Calculated properties

compound, case, method, remark, substitutional energy of Sc at the Ti site (μ_Sc and μ_Ti from the pure solids) [eV], "impurity segregation energy, E(this site) − E(same site type 4.7 Å deep) [eV]"
substitutional Sc at the Ti site 1.8 Å below the Si-terminated C54-TiSi2(111) surface, c > b > a cell setting, rev-vdW-DF2, this method missed its lab check on pure metals; the clean surface is partly reconstructed, -0.06, -0.68